First-principles data

We ran r²SCAN with a full core hole on an O atom (neighbours Ga at 1.85 Å (which has 4 O), Zn at 1.87 Å (3 O), In at 2.27 Å (6 O), In at 2.39 Å (6 O); 3.02 Å from the defect) at an O vacancy (charge 0; the missing O was bonded to 2 Ga and 1 Zn; nearest metals Ga at 1.6 Å, Ga at 1.6 Å, Zn at 2.0 Å, Zn at 3.8 Å and In at 3.8 Å) in InGaZnO4 in the amorphous state (smeared by 1 eV, energy axis anchored to the peak position measured for ZnO) (remark: not checked against measurements; a learned potential made the glass) and found that its cross section at the 1st of 5 maxima in the O K-edge NEXAFS spectrum is 0.95 Mb, its O K-edge XANES peak height (absolute cross section, 2nd of 5 peaks) is 0.87 Mb, its maximum cross-section of the 3rd of 5 peaks in the O K-edge absorption spectrum is 0.70 Mb, its peak absorption cross section σ_peak at the oxygen K edge (4th peak out of 5) is 0.36 Mb and its peak absorption cross section σ_peak at the oxygen K edge (5th peak out of 5) is 0.38 Mb.